DFT results

| Compound | Space group | Case | Functional | Remark | Calculated band gap [eV] | measured |
|---|---|---|---|---|---|---|
| C15 LaNi2 | - | - | HSEsol | - | 0.0 | LaNi2 (phase not stated): band gap 0 eV (a metal, no gap) |
| GdPdGe | P-62m, #189 | - | r2SCAN meta-GGA | - | 0.0 | - |
| Ge2S3H2 | R-3 | -1.5% biaxial strain in the (0001) plane | evGW@r2SCAN | - | 5.1 | - |
| ZrTi3Se12 | Cm, #8 | +0.5% uniaxial strain along [100] | vdW-DF-cx | doubtful: the gap is so narrow that the bands may be crossed or inverted | 0.1 | - |
| NaAuCl4 | C2/c, #15 | - | DFT (PBEsol) | - | 1.7 | - |
| indium vanadate-V | - | -1% biaxial strain in the (100) plane | DFT (PBEsol) | - | 1.7 | - |
| Pt5Pd2Zn | I4/mmm, #139 | +2.4% biaxial strain in the (100) plane | HSE06 hybrid DFT | - | 0.0 | - |
| RhPd3 | Pmmn | - | HSE06 hybrid DFT | - | 0.0 | - |
| ZnAl2SnN4 | I-42m, #121 | - | DFT-LDA | - | 1.8 | - |
| cadmium tin phosphide | P-4m2, #115 | - | HSE06 hybrid DFT | - | 0.8 | CdSnP2 (chalcopyrite, I-42d): band gap 1.17 eV |
| YAu2GaAl | P4/nmm, #129 | -0.8% biaxial strain in the (001) plane | r2SCAN meta-GGA | - | 0.0 | - |
| MnCoNi14 | Amm2, #38 | - | HSE06 hybrid DFT | - | 0.0 | - |
| MnZn12 | Im-3, #204 | - | PBEsol+DMFT | - | 0.0 | - |
| Sn3Cd3SSe5 | P3m1, #156 | on the lattice of Pb3Cd3SSe5 | HSE06 hybrid DFT | - | 1.1 | - |
| Co6PdGe4 | P3m1 | - | HSE12 | - | 0.0 | - |
| La3PbN2 | I4/mmm, #139 | - | r2SCAN meta-GGA | - | 0.0 | - |